First-principles data

DFT-HSE06 gives the F_C-Mg_Si complex in 4H-carborundum (P63mc, No. 186) (4H polytype, charge 0, spin 1/2, on the hexagonal site of C and the quasi-cubic site of Si, about C1 symmetry, nucleus: Si with 4 C at 1.87 to 1.89 Å, 2.92 Å from the atom with the most spin) (remark: this charge is never the stable one) an integrated spin magnetization in the atom's Voronoi volume of 0.023 electrons, a s-projected spin magnetization within the atom's PAW sphere of 0.003 electrons, a p-projected spin magnetization within the atom's PAW sphere of 0.005 electrons and a d-orbital spin population in the atom's PAW sphere of 0.005 electrons.
DD-PBE0 on HSE06 geometries gives the Ga_As-N_As complex in gallium monoarsenide (charge -1, spin 1/2, about C1 symmetry, nucleus: Ga with 1 Ga at 2.45 Å and 3 As at 2.47 to 2.50 Å, 2.45 Å from the atom with the most spin) an integrated spin magnetization in the atom's Voronoi volume of 0.063 electrons.
r2SCAN on HSE06 geometries predicts that interstitial Rh in monoclinic HfO2 (P21/c) (charge +2, spin 1/2, about Ci symmetry, nucleus: Hf with 7 O at 2.04 to 2.25 Å and 1 Rh at 2.57 Å, 2.57 Å from the atom with the most spin, mean of 2 alike) has an integrated spin magnetization in the atom's Voronoi volume of -0.003 electrons.
DFT-HSE06 predicts that Ru_Zr in m-zirconium(IV) oxide (charge +1, spin 3/2, about C1 symmetry, nucleus: Zr with 7 O at 2.04 to 2.25 Å, 3.2 Å from the atom with the most spin) has an integrated spin magnetization in the atom's Voronoi volume of 0.002 electrons, a s-projected spin magnetization within the atom's PAW sphere of 0.003 electrons, a p-projected spin magnetization within the atom's PAW sphere of 0.001 electrons and a d-orbital spin population in the atom's PAW sphere of -0.001 electrons.
r2SCAN on HSE06 geometries gives Ag on Si's site in beta-Si3N4 (P63/m) (charge +1, spin 2, about Cs symmetry, nucleus: Si with 4 N at 1.71 to 1.74 Å, 4.14 Å from the atom with the most spin, mean of 2 alike) (remark: the ground state is unsure) an integrated spin magnetization in the atom's Voronoi volume of 0.003 electrons.
PBEsol on HSE06 geometries predicts that Co_Ti in tetragonal strontium titanium trioxide (charge -1, spin 2, about C1 symmetry, nucleus: Ti with 6 O at 1.88 to 2.05 Å, 3.89 Å from the atom with the most spin) (remark: the ground state is unsure; some of the distortion may be the host's own) has an integrated spin magnetization in the atom's Voronoi volume of 0.015 electrons.
r2SCAN on HSE06 geometries predicts that Nb_Ga in gallium monophosphide (charge +1, spin 1/2, about D2d symmetry, nucleus: P with 3 Ga at 2.39 to 2.41 Å and 1 Nb at 2.42 Å, 2.42 Å from the atom with the most spin, mean of 4 alike) has an integrated spin magnetization in the atom's Voronoi volume of 0.008 electrons.
DD-PBE0 on HSE06 geometries predicts that Co_Ge in tetragonal germanium(IV) oxide (charge -2, spin 3/2, about D2h symmetry, nucleus: Co with 6 O at 2.01 Å, part of the defect and with the most spin) has an integrated spin magnetization in the atom's Voronoi volume of 2.717 electrons.
r2SCAN on HSE06 geometries gives La on Zr's site next to interstitial H in ZrSiO4 (I41/amd) (charge +1, spin 1/2, about C1 symmetry, nucleus: Si with 4 O at 1.61 to 1.67 Å, 2.99 Å from the atom with the most spin) (remark: this charge is never the stable one) an integrated spin magnetization in the atom's Voronoi volume of -0.005 electrons.
r2SCAN on HSE06 geometries gives the Bi_Si-C_Si complex in elemental silicon (charge 0, spin 1/2, about C3v symmetry, nucleus: Si with 3 Si at 2.33 to 2.34 Å and 1 Bi at 2.65 Å, 4.42 Å from the atom with the most spin, mean of 3 alike) an integrated spin magnetization in the atom's Voronoi volume of 0.083 electrons.
r2SCAN on HSE06 geometries predicts that Al on La's site next to a vacancy of O in hexagonal La2O3 (P-3m1) (charge -2, spin 1, on the O site with 4 La at a mean 2.39 Å, about C1 symmetry, nucleus: La with 7 O at 2.31 to 2.75 Å, 8.73 Å from the atom with the most spin) (remark: the ground state is unsure; probably depends on the cell's size) has an integrated spin magnetization in the atom's Voronoi volume of 0.010 electrons.
r2SCAN on HSE06 geometries gives La on Zr's site next to W on Hf's site in HfZrO4 (Pc) (polar orthorhombic phase, Hf and Zr in alternate (001) planes, charge -3, spin 1, about C1 symmetry, nucleus: La with 8 O at 2.22 to 2.65 Å, part of the defect, 3.66 Å from the atom with the most spin) an integrated spin magnetization in the atom's Voronoi volume of 0.011 electrons.
r2SCAN on HSE06 geometries gives the C_Ge-S_Ge complex in germanium (at the measured lattice, charge +1, spin 1/2, about C3v symmetry, nucleus: Ge with 1 C at 2.00 Å and 3 Ge at 2.46 to 2.50 Å, 2.0 Å from the atom with the most spin, mean of 3 alike) an integrated spin magnetization in the atom's Voronoi volume of -0.016 electrons.
PBEsol on HSE06 geometries gives Pd_Ga in β-gallium sesquioxide (C2/m, No. 12) (charge -1, spin 1, on the Ga site with 6 O at a mean 2.00 Å, about Cs symmetry, nucleus: Pd with 6 O at 2.12 to 2.24 Å, part of the defect and with the most spin) an integrated spin magnetization in the atom's Voronoi volume of 1.260 electrons.
DD-PBE0 on HSE06 geometries gives Re_Ga in gallium mononitride (charge +1, spin 1/2, about Cs symmetry, nucleus: Ga with 4 N at 1.93 to 1.97 Å, 3.15 Å from the atom with the most spin) an integrated spin magnetization in the atom's Voronoi volume of 0.000 electrons.
r2SCAN on HSE06 geometries gives Ni_Ti in anatase titanium(IV) oxide (charge +1, spin 1/2, about Cs symmetry, nucleus: Ti with 6 O at 1.93 to 1.98 Å, 5.55 Å from the atom with the most spin) (remark: a lower, rearranged state exists) an integrated spin magnetization in the atom's Voronoi volume of -0.002 electrons.
DD-PBE0 on HSE06 geometries gives W on In's site next to a vacancy of Ga in InGaZnO4 (P2/m) (Ga and Zn ordered in rows, charge -1, spin 1/2, on the In site with 6 O at a mean 2.19 Å, about C1 symmetry, nucleus: W with 6 O at 1.80 to 2.10 Å, part of the defect and with the most spin) (remark: sensitive to the k-mesh) an integrated spin magnetization in the atom's Voronoi volume of 0.774 electrons.
DFT-HSE06 gives Zn_Sn in rutile tin(IV) oxide (charge +1, spin 3/2, about Cs symmetry, nucleus: Sn with 6 O at 2.02 to 2.18 Å, 3.7 Å from the atom with the most spin, mean of 2 alike) (remark: a lower, rearranged state exists) an integrated spin magnetization in the atom's Voronoi volume of -0.007 electrons, a s-projected spin magnetization within the atom's PAW sphere of -0.004 electrons, a p-projected spin magnetization within the atom's PAW sphere of -0.007 electrons, a d-orbital spin population in the atom's PAW sphere of -0.002 electrons and a f-electron spin density integrated over the atomic PAW sphere of 0.001 electrons.
r2SCAN on HSE06 geometries predicts that Hf_Al in aluminium nitride (charge -1, spin 1, about Cs symmetry, nucleus: Hf with 5 N at 2.06 to 2.80 Å, part of the defect and with the most spin) (remark: the ground state is unsure) has an integrated spin magnetization in the atom's Voronoi volume of 0.683 electrons.
DD-PBE0 on HSE06 geometries predicts that Al on Si's site next to Sn on Si's site in α-quartz SiO2 (P3221) (charge 0, spin 1/2, about C1 symmetry, nucleus: Si with 4 O at 1.59 to 1.62 Å, 3.34 Å from the atom with the most spin) (remark: HSE06, which gave the structure, may spread the hole too far) has an integrated spin magnetization in the atom's Voronoi volume of -0.001 electrons.